Calculated properties

Calculations on an As dangling bond (backed by three Ga) with added OH near the interface of HfO2 on GaAs(110) (in GaAs, 1.1 Å from interface 2 (lower (110) face of GaAs, against HfO2)) with HSE06 (remark: one site in one model; the site was built around H, so may be tight; a lower structure may be missing; the passivant doesn't stay bonded at the defect; the defect moves or rebonds away from this site; its depth differs with its charge; not checked against measurements) yield an EB vs. free OH radical, positive if bound, constant charge -1 of 3.48 eV, a binding energy (positive if bound) relative to a free OH radical, Fermi level at the VBM of GaAs of 3.36 eV, a ΔEb (positive if bound) vs. free •OH, EF = (E_VBM + E_CBM)/2 of GaAs of 3.83 eV and a binding energy (positive if bound) relative to a free OH radical, Fermi level at the CBM of GaAs of 4.45 eV.